Simulation summary

compound & functional & remark & activation barrier with respect to the separately adsorbed reactants [eV] \\
\hline
EtCp* + O* → cyclo[C(CH2CH3)CCHCHCH]* + OH* on Ru(10-15) & optB88-vdW//rev-vdW-DF2 & the same calculation in rev-vdW-DF2 missed its lab check & 1.56 \\
the reaction cyclo[C(CHCH3)CHCH(O)CHCHCH]* + O* → cyclo[C(CHCH2)CHCH(O)CHCHCH]* + OH* on Mo(111) & RPBE//rev-vdW-DF2 & - & 0.80 \\